r²SCAN-D4/SMD//B3LYP-D4 gives the Ge–H bond-breaking reaction between HF and the GeH(GeH3)2–H cluster model of Ge in water (extra explicit H2O: 6, etchant: 1 mol/L, pathway: direct, no adduct) (remark: this method missed its lab check; ωB97M-V's barriers for Ge and SiGe are far above those from measured etch rates) an activation free energy at 25 °C (largest rise from the reactants or any earlier minimum) of 122.9 kJ mol⁻¹ and a per-bond log10 TST rate (rate in s⁻¹) for 1 M etchant at T = 25 °C of -8.7.
transition-state theory on rev-vdW-DF2//r²SCAN+rVV10 gives the reaction [CH3O3S]* + Mo(CO)6 → [CH3O3S]Mo(CO)5* + CO at a full inhibitor layer of methanesulfonic acid (bound by MeSO3H + NH2* → CH3SO3* + NH3; 3.4 per nm²), less one molecule per cell, on NH2/NH-terminated amorphous Si3N4 (4.3 NH2/nm², 4.3 NH/nm²) (cell footprint 1.16 nm², gas pressure set to 10 Pa) (remark: not checked against measurements; its edge-sharing tetrahedra may be unusually reactive; one patch of a glass that a learned potential made; the slab has a lower form; with estimated vibrations) a log10(r_net / s⁻¹) per site at 150 °C, competing reactions neglected of -13.3, a log10(r_net / s⁻¹) per site at 250 °C, competing reactions neglected of -10.7 and a log10(r_net / s⁻¹) per site at 350 °C, competing reactions neglected of -9.0.
DFT (r2SCAN) predicts that an O atom (bonded to 4 In; 3.31 Å from the defect) at an O vacancy holding one H (charge +1; as H on metal; the missing O was bonded to 4 In; nearest metals In at 2.0 Å, In at 2.5 Å, In at 2.6 Å, In at 3.0 Å and In at 3.7 Å) in amorphous In2O3 (remark: such values missed their lab check; a learned potential made the glass) has a ¹⁷O quadrupole coupling constant (C_Q) of -2.99 MHz and an asymmetry parameter η of the electric field gradient tensor of 0.21.
transition-state theory on HSE06-D3(BJ)//r²SCAN+rVV10 predicts that the reaction OH* + aniline → NHPh* + H2O (surface group's replacement) on hydroxylated bixbyite Y2O3(111) surface with a bridging OH density of 3.1 nm⁻² (slab model with a 1.94 nm² lateral cell) (remark: not checked against measurements; a higher saddle may lie on the way; the product isn't quite the equation's; the products lie above the transition state) has a log10(k/s⁻¹) from the adsorbed state at 100 °C of 0.0, a log10(k/s⁻¹) from the adsorbed state at 200 °C of 2.8, a log10(k/s⁻¹) from the adsorbed state at 300 °C of 4.6 and a log10(k/s⁻¹) from the adsorbed state at 400 °C of 5.9.